[r²SCAN] Ca6HfO8 (space group Fm-3m): K0 = 110 GPa
[HSE06] Fe5Ga2Al (space group I4/mmm): density of electronic states g(E) within roughly 0.4 eV on either side of the Fermi level = 0.263 states/eV per atom, spin polarization near the Fermi level = -13.99 %, largest single-site spin moment (m_max) = 2.842 μB
[MS0] Sr3V2O8 (strontium orthovanadate) (space group R-3m), Lu-on-Sr substitution (10-fold site), 1 of 6 replaced: total magnetic moment per cell = 1 μB, largest single-site spin moment (m_max) = 0.941 μB
[PBEsol] NbCoAl (space group Pnma), (010) surface, 3.9 Å film: surface formation energy = 2.26 J/m^2
[BEEF-vdW] hcp elemental silver, (10-11) surface, thickness t = 6.6 Å (remark: doubtful: it includes the strain energy of another functional's geometry): surface formation energy = 0.79 J/m^2 [expt.: Ag (Fm-3m): mean surface energy 1.14 J/m² (crystal-vapor)]
[HSEsol] Ta3Mo4Cr (space group P4/mmm), (110) surface, 8.9 Å film: density of electronic states g(E) within roughly 0.2 eV on either side of the Fermi level = 0.575 states/eV per atom
[HSE06] Cd3Hg3S4Se2 (space group P3m1), I-on-Se substitution (next to 4 Cd), 1 of 6 replaced: calculated largest spacing between adjacent energy levels near the Fermi level = 0.447 eV, calculated ε(lowest unoccupied) − ε(highest occupied) = 0.000 eV
[r²SCAN] Ca7CuPt2O12 (space group C2), Bi-on-Pt substitution, 1 of 4 replaced: cell parameter a = 9.197 Å, unit cell dimension b = 9.511 Å, cell length c = 6.516 Å, average distance from the dopant site to its 6 nearest neighbors = 2.107 Å, lattice volume change on a per-atom basis = 3.179 %